Calculated properties

Crystal, Symmetry, Functional, ΔE_f [eV atom⁻¹]
Ba2ZnO2Br2, C2/m, r2SCAN, -2.40